Crystal & Space group & System & Theory & Remark & Result \\
\hline
luzonite Ga$_{0.75}$Al$_{0.25}$As & - & chromium replacing gallium (CrGa), alloy with an ordered atomic arrangement & r2SCAN & - & local magnetic moment on the Cr atom in charge state -1, within its PAW sphere 3.27 μ_B; local magnetic moment on the Cr atom in charge state -2, within its PAW sphere 3.53 μ_B \\
a Mo vacancy near the interface of amorphous HfO2 on monolayer MoS2 & - & 3.1 Å into the monolayer MoS2 from interface 2, at a site bonded to 6 S, Fermi level at the VBM of monolayer MoS2, against bcc Mo & r2SCAN+rVV10 & one site in one model; the carrier is trapped on other atoms nearby; not checked against measurements & defect formation energy E$_{f}$ for q = 0 7.50 eV; defect formation energy E$_{f}$ for q = -1 8.21 eV \\
the gas-phase ion-pair formation e⁻ + TaCl(NMe2) → TaCl⁻ + NMe2⁺ (rearranged) + e⁻ & - & - & r2SCAN-D4//ωB97X-D3(BJ) & not checked against measurements; a ground state's spin is unsure & E$_{th}$ (thermochemical, 0 K) 9.17 eV \\
rutile O$_{2}$Sn & - & silver replacing tin (AgSn), total magnetic moment 0 μB for q = +1 and 1 μB for q = 0 & HISS + one-dimensional multiphonon theory with HSE06 coupling & a lower electronic state was found; other routes probably dominate; such values missed their lab check badly, and real capture can be far faster & direct multiphonon hole capture cross-section at 300 K, charge state 0 4.8e-19 cm² \\
GeS$_{2}$ in the amorphous state & - & one Ne atom, transition state at a single cell's bottleneck: centre to nearest atom of the empty glass 2.39 Å, shortest guest–glass separation Ne···S 2.75 Å & r2SCAN+rVV10 & a learned potential made the glass; the barrier is only a lower bound for its path; the top is approximate, as no saddle converged & highest harmonic normal-mode frequency of the gas species with the glass network fixed 200 cm⁻¹; 2nd highest harmonic vibrational wavenumber of the guest in the rigid glass 90 cm⁻¹ \\
pre-reaction complex of the gas-phase oxidative addition IrCl(CO)$_{2}$ + CH$_{3}$OH → IrH(CH$_{3}$O)Cl(CO)$_{2}$ & - & 2S+1 = 1 & ωB97X-D3(BJ) & - & O-H bond length (bond that breaks during the reaction) 0.98 angstrom; Mayer bond order of the O–H bond broken in the reaction 0.91; d(Ir–O) for the bond formed by the reaction 2.14 angstrom; MBO(Ir–O) for the bond formed during the reaction 0.33; d(Ir–H) for the bond formed by the reaction 2.48 angstrom; MBO(Ir–H) for the bond formed during the reaction 0.00 \\
As at the Σ5 (310)[001] symmetric tilt grain boundary in fcc Cu & - & one solute atom per 0.81 nm² & r2SCAN & only its sign was checked against measurements & free-surface minus interface segregation energy per solute atom (Rice-Wang, negative = embrittling), with the most stable site on either fracture surface -1.20 eV; ΔW$_{sep}$ (solute at its lowest-energy fracture-surface site) -0.24 J/m² \\
gas-phase ligand exchange Ir(MeCp)(chd) + AlCl3 → Ir(chd)Cl + Al(MeCp)Cl2 & - & chd: 1,3-cyclohexadiene & ωB97X-D3(BJ) & - & entropy of reaction at 298 K and 1 bar 26.0 J/(mol K) \\
hydroxylated (-111) surface of monoclinic HfO$_{2}$ with 2.3 terminal and 2.3 bridging OH groups per nm² & - & Zn atom (bonded to 2 C, and to O and Hf of the surface) of intact adsorbed ZnMe2, areal coverage of 0.76 per square nanometer & r2SCAN ΔSCF on r2SCAN+rVV10 geometries & its lab check passed, but had no case like this; its calibration, in a metal, may not carry over & Zn 2p3/2 core ionization energy (relative to the vacuum level of the surface with no adsorbate, calibrated using one experimental peak) 1026.79 eV \\
zinc-blende InP & F-43m & Ir on In's site, in its lowest form at each charge & DD-r2SCAN & the spin is unsure & triply degenerate eigenvalue of the elastic dipole tensor (q = -1, E$_{F}$ = E$_{v}$, > 0 for dilatation of the crystal) -6.7 eV \\
reaction of the SiCN model cluster Si(CH$_{3}$)(NH$_{2}$)$_{2}$-NHSiH$_{3}$ with two molecules of HF in water that breaks the Si–N bond & - & 3 additional explicit water molecules, 1 M preassociated etchant, associative pathway & r2SCAN-D4/SMD//B3LYP-D4 & this method missed its lab check; the change with temperature is unreliable; probably overstates the barrier, as another protonated group would leave first; ωB97M-V's Si-N barriers are far below those from measured etch rates & log₁₀(k$_{TST}$/s⁻¹) per bond (80 °C, [preassociated etchant] = 1 M) 6.7 \\
indium gallium oxide (amorphous, 2 In per 1 Ga) & - & In atom (bonded to 5 O; 2.98 Å from the defect) at interstitial H (charge -1; as H on metal; nearest metals In at 1.8 Å, In at 2.0 Å, In at 3.0 Å, In at 3.4 Å and Ga at 3.5 Å) & r2SCAN & not checked against measurements; a learned potential made the glass; usually not the lowest form at this charge; includes a lasting rearrangement of the glass; without the cell's charged background, about 0.2 eV higher per unit of positive charge; with the core hole its sign may differ & initial-state contribution to the In 1s binding energy shift from the average over In atoms in the defect-free film -0.20 eV; change in the atom's initial-state In 1s binding energy on introducing the defect -0.10 eV \\
the transition state for diffusion of P into the Pd(111) surface & - & 1.7 P atoms/nm², between its most stable site on the surface and that up to 2.15 Å deep & rev-vdW-DF2 & - & ν$_{⊥}$(P) (lower of two modes perpendicular to the path, fixed host) 239 cm⁻¹; P vibrational frequency (higher of two transverse modes, frozen lattice) 464 cm⁻¹ \\
beta-Si3N4 & P63/m & Al on Si's site next to Al on Si's site, in its lowest form at each charge & HSE06 & the pair may not be bound; not checked against measurements & relaxation volume of the defect with charge -2, electron chemical potential at the VBM 9.6 Å3; relaxation volume ΔV$_{rel}$ of the -2 charge state, Fermi energy at the conduction band edge 5.2 Å3; ∂E^f/∂ε$_{biax}$, (001) plane, tensile ε > 0, q = -2, E$_{F}$ = VBM -192 meV/%; lowest slope of formation energy vs. tensile strain among defect orientations, uniaxial stress along [100], charge -2, Fermi level at the valence band maximum -71 meV/%; upper limit over orientations of the formation energy vs. tensile strain slope, uniaxial stress along [100], charge -2, Fermi energy at the valence band edge -41 meV/% \\
the aqueous cleavage of the Si-O bond of Si(OH)3-OSi(CH3)3 (a cluster model of a silylated oxide or low-k film) by OH⁻ & - & 3 further explicit waters, etchant at 1 mol/L, associative path & B3LYP-D4/C-PCM & this method missed its lab check & increase in Gibbs energy at 25 °C across the pair of points setting the barrier in ωB97M-V 69.9 kJ/mol \\
freestanding (001)-oriented monoclinic ZrO$_{2}$ (P21/c) thin film with a thickness of 6 cation layers & - & 2×1 supercell, non-passivated, 2 Y_Zr and 1 V_O in each 54 Å² cell, dopants placed in the outermost cation layer & r2SCAN+rVV10 & not checked against measurements; the k-mesh can miss a band edge & ionization potential (IP) at the face nearest the dopants 6.64 eV; energy from the valence band maximum to the vacuum level at the far face 7.83 eV; χ (dopant-side surface) 2.65 eV; electron affinity of the far surface 3.84 eV; calculated E$_{g}$ (counting any surface states) 4.0 eV \\
CH$_{2}$CH$_{2}$I on PF$_{3}$/Rh(111) at a precoverage of 3.0 PF$_{3}$/nm² & - & 1.01 nm² surface supercell & rev-vdW-DF2 & this method missed its lab check on clean surfaces; an adsorbed state may be short-lived & ΔE$_{f}$ (vs. CH$_{4}$(g), HI(g), H$_{2}$(g)) 0.67 eV \\
Ti(OiPr)4 adsorbed on bare Pt(111) & - & undissociated, 0.60 molecules/nm² & r2SCAN+rVV10 & the program warned about an electronic state & shortest bond from adsorbate Ti to surface Pt 2.78 angstrom; shortest bond from adsorbate O to surface Pt 2.08 angstrom; largest change in Ti–O bond distance upon adsorption 0.226 angstrom; largest change in C–O bond distance upon adsorption 0.041 angstrom; largest change in C–H bond distance upon adsorption 0.010 angstrom \\
otherwise H-covered InN(0001) & - & reaction AlCl3(g) + NH2* → NH(AlCl2)* + HCl(g) (exchange with a surface group; the two bonds swap partners) at a surface In atom, H on three top atoms in four, a neighbouring In bears H, 1.30 nm² cell & HSE06-D3(BJ)//r2SCAN+rVV10 & not checked against measurements; other bonds change too; the surface rearranged as it relaxed & reaction energy after desorption of the gaseous product, relative to the separated reactants -0.44 eV; E$_{rxn}$ with the gaseous product still adsorbed, relative to the separated reactants -0.71 eV; energy cost of desorbing the gaseous product from the surface 0.26 eV \\
a shorted capacitor of polar (Pca21) Hf0.5Zr0.5O2 (001) between Zr(0001) electrodes & - & 8 cation planes thick, ordered alloy, hcp Zr strained to fit the film, abrupt single-domain model, polarization counted from cubic fluorite & RPBE on r2SCAN+rVV10 geometries & not checked against measurements; the electrode is strained by up to 6.6%; an electrode reconstructed & internal electric field along the film normal (positive along the polarization) 3.3 MV/cm \\
α-Al$_{2}$O$_{3}$ & - & defect pair of lanthanum replacing aluminum and yttrium replacing aluminum (LaAl–YAl), charge +2, spin 1, about C1 symmetry, nucleus: O with 4 Al at 1.86 to 1.99 Å, 2.55 Å from the atom with the most spin & HSE06 & - & N$_{p}$↑ − N$_{p}$↓ in the atom's PAW sphere 0.030 electrons \\
N-site-doped AlN (P63mc, [O]/([O]+[N]) = 6.25%, N_O = 3.0×10²¹ cm⁻³) & - & neutral dopants in a periodic supercell, undoped r2SCAN lattice parameters & r2SCAN & the same calculation in HSE06 missed its lab check & relative SOC correction to m$_{opt}$ for the undoped host with rigid bands at the same electron concentration n 0.0 % \\
TiC & Fm-3m & Sn migration by the interstitial mechanism & optB86b-vdW on r2SCAN geometries & not checked against measurements & 3D migration barrier 4.83 eV; solution energy at the highest saddle point, relative to bulk Sn 14.08 eV; relative energy of the true interstitial configuration, referenced to the most stable configuration with the atom on a host site 3.51 eV; direct interstitial hopping barrier (no intermediate substitutional configuration) 1.32 eV \\
the gas-phase reaction Mo(N(CH3)2)4 + cyclo[OSiH2OSiH2] → Mo(OSiH2OSiH2N(CH3)2)(N(CH3)2)3 & - & second reactant: a molecular model of a siloxane ring of two Si; surface modeled: silica & transition-state theory with Eckart tunneling on PBE0-D3(BJ)//ωB97X-D3(BJ) & not checked against measurements; part of the path wasn't followed, so the barrier may be higher; overstated, as the saddle lies below the reactants & log10 k at 100 °C (high-pressure limit, k in cm³ molecule⁻¹ s⁻¹) -9.6; log10 k at 200 °C (high-pressure limit, k in cm³ molecule⁻¹ s⁻¹) -10.1; log10 k at 300 °C (high-pressure limit, k in cm³ molecule⁻¹ s⁻¹) -11.0; log10 k at 400 °C (high-pressure limit, k in cm³ molecule⁻¹ s⁻¹) -11.6 \\
Sc,V:HfO$_{2}$, orthorhombic Pbcn, 9.38% Sc + 9.38% V on cation sites & - & zero stress, one Hf$_{26}$Sc$_{3}$V$_{3}$O$_{64}$ special quasirandom structure (SQS) & r2SCAN & not checked against measurements & calculated E$_{g}$ (counting any defect levels) 2.4 eV \\
W & Im-3m & ordered substitutional alloy with Be occupying 1/16 of the W sites, neutral W$_{15}$Be supercell, space group Pm-3m, uniaxial tension along [100], transverse stresses relaxed & r2SCAN & - & [010] lateral strain at a longitudinal tensile strain of 1% -0.3 %; [010] lateral strain at a longitudinal tensile strain of 2.5% -0.7 %; [010] lateral strain at a longitudinal tensile strain of 5% -1.4 %; [010] lateral strain at a longitudinal tensile strain of 7.5% -2.1 %; [010] lateral strain at a longitudinal tensile strain of 10% -2.9 %; [010] lateral strain at a longitudinal tensile strain of 12.5% -3.8 % \\
MoOF4 adsorbed on Mo(110) precovered with 3.6 C2H5 per nm² & - & 1.12 nm² cell & RPBE//rev-vdW-DF2 & the same calculation in rev-vdW-DF2 missed its lab check on clean surfaces; the layer rearranges into a higher form than its reference, and a lower one may exist; it may split as it lands & ΔE$_{ads}$ (negative for stable adsorption) -1.41 eV; change in adsorbate binding energy from the clean surface (positive = weakened, negative = strengthened) 0.60 eV \\
gaseous GaBr3(C2H4) & - & name: tribromo(ethylene)gallium & G0W0@ωB97X-D3(BJ)//ωB97X-D3(BJ) & not checked against measurements & binding energy of occupied level 2 counted down from the HOMO, degenerate levels counted once 10.7 eV; binding energy of occupied level 3 counted down from the HOMO, degenerate levels counted once 10.8 eV; binding energy of occupied level 4 counted down from the HOMO, degenerate levels counted once 12.3 eV; binding energy of occupied level 5 counted down from the HOMO, degenerate levels counted once 12.6 eV; binding energy of occupied level 6 counted down from the HOMO, degenerate levels counted once 14.5 eV; binding energy of occupied level 7 counted down from the HOMO, degenerate levels counted once 15.4 eV \\
reaction TiCpCl3* → TiCpCl2* + Cl* on Si-terminated C54-TiSi2(111) precovered with 17.6 Ti per nm² & - & 1.36 nm² surface supercell & optB88-vdW//rev-vdW-DF2 & the same calculation in rev-vdW-DF2 missed its lab check on clean surfaces' barriers; the program warned about an electronic state; an adsorbed state may be short-lived; it may split as it lands & energy barrier for the surface reaction from the adsorbed initial state 0.11 eV \\
O vacancy near the interface of a HfO$_{2}$ and SiO$_{2}$ bilayer on Si(110), HfO$_{2}$ outermost & - & SiO$_{2}$ side of interface 1 between the upper Si(110) surface and amorphous SiO$_{2}$, depth 0.2 Å, site coordinated to 2 Si & HSE06 & one site in one model & spin-only total magnetic moment of the supercell, charge state -1 1 μ_B; d(Si–Si), shortest across the vacancy in the -1 charge state 3.84 angstrom; Hirshfeld spin on the main spin-bearing atom, Si, q = -1 0.54 μ_B \\
otherwise hydrogen-terminated 4H-SiC(11-20) surface & - & reaction CH3* + H* → CH2* + H2(g) (elimination from an adsorbed fragment; the group's H leaves with the other site's H) at two bonded surface atoms (Si-CH3 and C-H), 1.07 nm² surface cell & r2SCAN+rVV10 & not checked against measurements; the path's product lies well above the lowest & reaction energy to the separated products 4.09 eV; reaction energy to the adsorbed products, before desorption 4.04 eV; ΔE for desorption of the volatile product 0.05 eV \\
aqueous species Pd(C$_{2}$O$_{4}$)(OH)(H$_{2}$O)⁻ & - & square planar, singlet, ligand bound by 2 carboxyl O; ligand, in any protonation state: oxalate & B3LYP-D4/C-PCM with 12 explicit outer waters & - & average bond distance between Pd and the carboxyl O of the ligand 2.034 angstrom; average Pd–OH bond length 2.000 angstrom; mean Pd–O(H2O) bond length 2.066 angstrom; number of solute–outer water hydrogen bonds with the solute as donor 3; number of solute–outer water hydrogen bonds with the solute as acceptor 6 \\